PBEsol predicts that cubic boron arsenide (F-43m) has a mean lattice thermal conductivity at 300 K of 1165 W/(m K) and a mean lattice thermal conductivity at 300 K with a single isotope of each element of 1329 W/(m K). In the lab, it shows a thermal conductivity of 1180 W/(m K) (zincblende, single crystal, 298 K, isotopically pure 11B, highest of many spots, time-domain thermoreflectance).

PET-OMAD-S (machine-learned potential) gives GaBPSb (P3m1) (under an applied pressure of 1.5 GPa) a mean lattice thermal conductivity at 300 K of 51.91 W/(m K), a lattice thermal conductivity across the c axis at 300 K of 58.21 W/(m K), a lattice thermal conductivity along the c axis at 300 K of 39.30 W/(m K) and a mean lattice thermal conductivity at 300 K with a single isotope of each element of 54.25 W/(m K).

PET-OMAD-S (machine-learned potential) predicts that NaCl-type calcium sulfide (under an applied pressure of 1 GPa) has a mean lattice thermal conductivity at 300 K of 27.06 W/(m K) and a mean lattice thermal conductivity at 300 K with a single isotope of each element of 28.76 W/(m K).

PBEsol predicts that zinc-blende AlAs (F-43m) has a mean lattice thermal conductivity at 300 K of 73.33 W/(m K) and a mean lattice thermal conductivity at 300 K with a single isotope of each element of 73.33 W/(m K). In experiments on AlAs (F-43m), the thermal conductivity is 84 W/(m K) (bulk, approximate value).

PBEsol gives zinc-blende AlP (F-43m) a mean lattice thermal conductivity at 300 K of 85.20 W/(m K) and a mean lattice thermal conductivity at 300 K with a single isotope of each element of 85.20 W/(m K). When it is measured, the thermal conductivity is 0.9 W/(cm K) (zincblende).

PET-MAD-S 1.6+D3(BJ) (machine-learned potential) predicts that BaMg2Sb2 (P-3m1) has a mean lattice thermal conductivity at 300 K of 6.593 W/(m K), a lattice thermal conductivity across the c axis at 300 K of 6.588 W/(m K), a lattice thermal conductivity along the c axis at 300 K of 6.603 W/(m K) and a mean lattice thermal conductivity at 300 K with a single isotope of each element of 6.705 W/(m K).

PBEsol predicts that rock salt lead selenide has a mean lattice thermal conductivity at 300 K of 1.918 W/(m K) and a mean lattice thermal conductivity at 300 K with a single isotope of each element of 1.928 W/(m K). Experimentally, it has a thermal conductivity of 0.017 W/(cm K) (298 K, lattice part).

PET-OMat-S (machine-learned potential) gives InAl2N3 (I-4m2) (biaxial ε_∥ = -4.5%, (001) plane) a mean lattice thermal conductivity at 300 K of 97.42 W/(m K), a lattice thermal conductivity across the c axis at 300 K of 122.2 W/(m K) and a mean lattice thermal conductivity at 300 K with a single isotope of each element of 98.01 W/(m K).

PBEsol gives HP3-silicon disulfide (remark: doubtful) a mean lattice thermal conductivity at 300 K of 10.44 W/(m K), a lattice thermal conductivity across the c axis at 300 K of 9.489 W/(m K), a lattice thermal conductivity along the c axis at 300 K of 12.34 W/(m K) and a mean lattice thermal conductivity at 300 K with a single isotope of each element of 10.60 W/(m K).

PET-OMAD-S (machine-learned potential) gives BeCdZnTe3 (P3m1) (remark: doubtful) a mean lattice thermal conductivity at 300 K of 5.195 W/(m K), a lattice thermal conductivity across the c axis at 300 K of 6.185 W/(m K), a lattice thermal conductivity along the c axis at 300 K of 3.213 W/(m K) and a mean lattice thermal conductivity at 300 K with a single isotope of each element of 5.356 W/(m K).

PET-OMAD-S (machine-learned potential) gives cubic lithium sulfide (under an applied pressure of 3 GPa) a mean lattice thermal conductivity at 300 K of 18.48 W/(m K) and a mean lattice thermal conductivity at 300 K with a single isotope of each element of 19.41 W/(m K).

PBEsol gives gallium arsenide a mean lattice thermal conductivity at 300 K of 35.71 W/(m K) and a mean lattice thermal conductivity at 300 K with a single isotope of each element of 36.46 W/(m K). When it is measured, the thermal conductivity is 0.45 W/(cm K) (n-type).